Computed values

Compound, Space group, System, Functional, Lowest optical phonon at the zone centre (negative if imaginary) [cm⁻¹]
GaLiO₂, "P4/mmm, tetragonal", "ε_[001] = -1.6%, uniaxial", LDA, 106.0
GaInSb₂, "P3m1, trigonal", "ε_[112̄0] = +1%, uniaxial", PET-OMat-S (machine-learned potential), 32.24